DFT results

Q: What does r²SCAN give for the Sc-Ni-Cu compound Sc3Ni2Cu (space group No. 164)?
A: The formation energy is -0.40 eV per atom.

Q: What does r²SCAN give for lanthanum aluminum tin oxide (La4AlSnO) (space group No. 63)?
A: The net spin moment (with spin-orbit coupling) is 0.64 μB per formula unit.

Task: estimate the r²SCAN result for the Ca-La-Ir-Zn compound CaLaIr2Zn (space group No. 44).
Answer: volume 21.1 Å³ per atom

Task: estimate the r2SCAN+rVV10 result for C18H6Ca3O12 (space group No. 148).
Answer: mean Bader charge (Ca) 1.67 e, mean Bader charge (H) 0.10 e, mean Bader charge (C) 0.57 e and mean Bader charge (O) -1.32 e

Task: estimate the r2SCAN+U result for sodium silver manganese chloride (Na2AgMnCl5) (space group No. 36).
Answer: electron density of states mass 0.45 m_e, effective density of conduction states at 300 K 7.7e+18 per cm³, distance to the next conduction band of its spin 0.55 eV, hole mass 5.5 m_e, hole density of states mass 6.6 m_e and effective density of valence states at 300 K 4.3e+20 per cm³

Q: What does r²SCAN give for the La-Ag-Al compound LaAg2Al3 (space group No. 191)?
A: The elastic constant (C11) is 150 GPa, the elastic constant (C12) is 59.0 GPa, the elastic constant (C13) is 54.6 GPa, the elastic constant (C33) is 171 GPa and the elastic constant (C44) is 57.9 GPa.

Task: estimate the HSE result for TlBr2Cl (space group No. 52).
Answer: calculated least direct gap 2.27 eV, calculated band gap with spin-orbit coupling 2.14 eV and calculated least direct gap with spin-orbit coupling 2.21 eV

Task: estimate the r2SCAN+U+rVV10 result for MnBrCl (space group C2/m).
Answer: quadrupole coupling size (Br) 14.2 MHz, highest NQR line (Br) 7.50 MHz, field gradient Vzz (Cl) -2.74 ×10²¹ V/m², field gradient's asymmetry (Cl) 0.27, quadrupole coupling size (Cl) 5.42 MHz and highest NQR line (Cl) 2.74 MHz

Task: estimate the r²SCAN result for scandium hafnium titanium nitride (Sc3HfTi2N6) (space group No. 12).
Answer: interband ε2 (0.5 eV) 20, interband ε2 (0.75 eV) 5.1, interband ε2 (1 eV) 5.5, interband ε2 (1.25 eV) 4.0, interband ε2 (1.5 eV) 2.7 and interband ε2 (2 eV) 1.6

Q: What does r²SCAN give for the Y-Mg-Rh compound YMg5Rh (space group No. 63)?
A: The states at the Fermi level per eV per atom of its element (Y 4d) is 0.77 and the states at the Fermi level per eV per atom of its element (Rh 4d) is 0.33.

Task: estimate the r²SCAN result for the Co-Ni compound CoNi (space group No. 164).
Answer: nearest neighbours (Co–Co) 2.43 Å and nearest neighbours (Ni–Ni) 2.47 Å

Task: estimate the r²SCAN result for TcOF2 (space group No. 52).
Answer: electron mass (along c) 2.5 m_e, electron mass (along a) 9.3 m_e and electron mass (along b) 9.5 m_e